Simulation summary

We ran derived from the filling of voids (a learned potential's choice of filling) on rhombohedral RaVF$_{6}$ (R$\bar{3}$m) and found that its interstitial lithium storage capacity is 67 mAh/g. When rhombohedral CaMnF$_{6}$ (R$\bar{3}$) is calculated with r2SCAN+U, the interstitial lithium storage capacity is 124 mAh/g and the V$_{avg}$ for Li intercalation is 4.26 V. When CrO2 (C2/m) (element: Li) is calculated with derived from the filling of voids (a learned potential's choice of filling), the interstitial lithium storage capacity is 104 mAh/g. We ran derived from the filling of voids (a learned potential's choice of filling) on monoclinic LiTi$_{2}$V$_{2}$O$_{6}$ (C2/m) (element: Li) and found that its interstitial lithium storage capacity is 87 mAh/g. When ramsdellite MnO$_{2}$ (Pnma) is calculated with r2SCAN+U, the interstitial lithium storage capacity is 148 mAh/g and the V$_{avg}$ for Li intercalation is 3.27 V.